Simulation summary

Compound  Symmetry  Case  Functional  Remark  Result
SrPd<sub>4</sub>Si  P6/mmm  -  DFT-r2SCAN  -  shear modulus 43 GPa; elastic modulus (E) 115 GPa
SrH<sub>2</sub>  Fm-3m  -  DFT-r2SCAN  -  total magnetic moment per atom 0.0 μ_B/atom
Mg<sub>2</sub>GeSiN<sub>4</sub>  Pc  -  DFT-r2SCAN  -  density 3.82 g cm⁻³; energy relative to competing phases 3 meV/atom; E<sub>coh</sub> per atom 4.94 eV atom⁻¹
Sc<sub>5</sub>Te<sub>4</sub>  I4/m  -  DFT-r2SCAN  the magnetic order is undecided  total magnetic moment per atom 0.5 μ_B/atom
Sc5S2  C2/c  -  DFT-r2SCAN  -  volume per atom 20 Å3/atom
Ti<sub>2</sub>VO<sub>5</sub>  C2/c  -  the RPA on the spins' coupling (on r2SCAN+U's orbitals)  -  energy of antiparallel relative to parallel spins in the random phase approximation -15 meV per magnetic atom; exchange coupling J through a single anion (RPA) -7.6 meV
KCl<sub>5</sub>  Cm  (20-1)-oriented surface  r2SCAN+rVV10  -  surface formation energy 0.2 J/m^2
MgMo<sub>2</sub>O<sub>4</sub>  Fd-3m  -  r2SCAN+DMFT at 600 K  -  relative DMFT spectral weight of the magnetic ions at the poorer gap edge (taken as 0 for no gap or a gap set by a wide band) 0.00 %